First-principles data

Calculations on a Σ3(112) grain boundary in Mo with r2SCAN (relaxing) yield a boundary energy of 0.72 J/m², an excess volume of 0.0223 Å and a specific resistance of 0.5684 fΩ m².
Calculations on a Σ17(223) copper grain boundary with PET-MAD (a learned potential) yield a boundary energy of 0.713 J/m² and an excess volume of 0.162 Å.